HSE06 gives ordered Zr₀.₅Ti₀.₅Te₂ (No. 10) a bandgap calculated with spin–orbit coupling (SOC) of 0.00 eV.
r2SCAN predicts that Ni₄DyB (No. 191) has an incompressibility of 177 GPa.
r2SCAN gives Rh₂RuMg₂Sc₅ (No. 127) an atomic volume of 20 Å³ per atom.
r2SCAN+rVV10 predicts that C₁₈H₂₀Cl₆N₂O₂Pt (No. 2) has an average Bader volume per N atom of 14.1 Å³, an average Bader volume per H atom of 4.8 Å³, an average Bader volume per Pt atom of 14.2 Å³, an average Bader volume per C atom of 10.3 Å³, an average Bader volume per O atom of 19.4 Å³ and an average Bader volume per Cl atom of 29.7 Å³.
r2SCAN predicts that Al₉Rh₈Ti₁₃ (No. 160) has a 11 component of the elastic stiffness tensor in Voigt notation of 284 GPa, a 12 component of the elastic stiffness tensor in Voigt notation of 95.3 GPa, a 13 component of the elastic stiffness tensor in Voigt notation of 96.8 GPa, a 33 component of the elastic stiffness tensor in Voigt notation of 289 GPa, a 44 component of the elastic stiffness tensor in Voigt notation of 90.7 GPa and a 14 component of the elastic stiffness tensor in Voigt notation of 5.2 GPa.
r2SCAN predicts that SnZnRh₂ (No. 123) has an imaginary part of the interband dielectric function at 3 eV of 12 and an imaginary part of the interband dielectric function at 5 eV of 5.6.
r2SCAN predicts that Zr5Zn4Ga (P4/mmm) has an average Bader charge of Zr of 1.08 e, an average Bader charge of Zn of -1.07 e and an average Bader charge of Ga of -1.14 e.
r2SCAN predicts that Au₄AgPtPd₂ (No. 123) has a Pd–Au nearest-neighbor distance of 2.84 Å, a Pt–Au nearest-neighbor distance of 2.84 Å and a Pd–Ag nearest-neighbor distance of 2.86 Å.
r2SCAN predicts that Ni₂FeW (No. 139) has a Re εr at 633 nm wavelength of 10 and an absorptive part ε2 of the complex permittivity for 633 nm light of 31.
r2SCAN gives K₂In₂B₂P₄O₁₈H₂ (No. 2) a 11 component of the elastic stiffness tensor in Voigt notation of 112 GPa, a 12 component of the elastic stiffness tensor in Voigt notation of 32.5 GPa, a 13 component of the elastic stiffness tensor in Voigt notation of 44.6 GPa, a 22 component of the elastic stiffness tensor in Voigt notation of 65.9 GPa, a 23 component of the elastic stiffness tensor in Voigt notation of 66.4 GPa and a 33 component of the elastic stiffness tensor in Voigt notation of 116 GPa.
r2SCAN+rVV10 gives Al₃H₇S (No. 156) an EFG Vzz (Al) of 1.41 ×10²¹ V/m², an electric field gradient asymmetry η at the aluminum nucleus of 0.56, a size of the Al NMR quadrupolar coupling CQ of 4.99 MHz, a highest pure quadrupole resonance frequency of aluminum of 1.42 MHz, an EFG Vzz (S) of 2.21 ×10²¹ V/m² and an electric field gradient asymmetry η at the sulfur nucleus of 0.00.
r2SCAN predicts that YRuSn2 (Cmcm) has an EFG Vzz (Sn) of 15.4 ×10²¹ V/m² and an electric field gradient asymmetry η at the tin nucleus of 0.27.
r2SCAN gives Mg8AuZn2 (C2/m) a lightness (L*) of 92, a CIE 1976 a* coordinate of 0.00, a CIE 1976 b* coordinate of 0.00 and a CIELAB chroma of 1.
r2SCAN gives Al₂MgSi₆O₁₆ (No. 1) a VB1–VB2 splitting of 0.01 eV.
r2SCAN+rVV10 predicts that CsScNpS5 (Cmcm) has an EFG Vzz (Cs) of 5.97 ×10²¹ V/m², an electric field gradient asymmetry η at the cesium nucleus of 0.11, a size of the Cs NMR quadrupolar coupling CQ of 0.495 MHz, a highest pure quadrupole resonance frequency of cesium of 0.106 MHz, an EFG Vzz (Sc) of -1.36 ×10²¹ V/m² and an electric field gradient asymmetry η at the scandium nucleus of 0.70.
r2SCAN gives RuMnHf₂ (No. 123) an unscreened Drude plasma energy of 3.37 eV, a smallest principal Drude plasma energy ħω_p of 2.84 eV, a lowest-energy plasmon of 13.23 eV, a plasmonic figure of merit −ε′/ε″ at 633 nm of 0.03, a solar energy absorption of an opaque layer of 41 % and a light transmittance τv of a 10 nm layer of 24 %.